DFT results

compound, space group, theory, result
orthorhombic MnNiAs2, "Pmn2_1, No. 31", r²SCAN, magnetic moment per atom 0.00 μB/atom
rhombohedral Sc4RhCu2In, "R-3m, No. 166", r²SCAN, optical absorption per unit volume of a small spherical particle in water between 400 and 700 nm 20 μm²/μm³; optical absorption per unit volume of a small spherical particle in water between 700 and 1350 nm 8.2 μm²/μm³
rhombohedral ordered PdIn0.75Ga0.25, "R3, No. 146", r²SCAN, real part of the dielectric function at 633 nm -8.7; ε_2 at 633 nm 24
Bi2CmO4I, P4/mmm, r²SCAN, E above hull 0.0 meV atom⁻¹; cohesive energy per atom 4.61 eV/atom; volumetric mass density 9.28 g/cm3; M_tot 0.00 μB per formula unit; formation energy E_f calculated with spin–orbit coupling (SOC) -1.862 eV/atom